Calculations on wolfram [Im-3m] (uniaxial strain εzz, z ⊥ (100), εxx = εyy = εxy = 0) with DFT (PBEsol) yield a σ_true (tension, ε = 1.2%) of 6.36 GPa, a σ_true (tension, ε = 3%) of 14.9 GPa, a σ_true (tension, ε = 6%) of 26.7 GPa, a σ_true (tension, ε = 9%) of 35.9 GPa, a σ_true (tension, ε = 12%) of 42.5 GPa and a σ_true (tension, ε = 15%) of 46.8 GPa.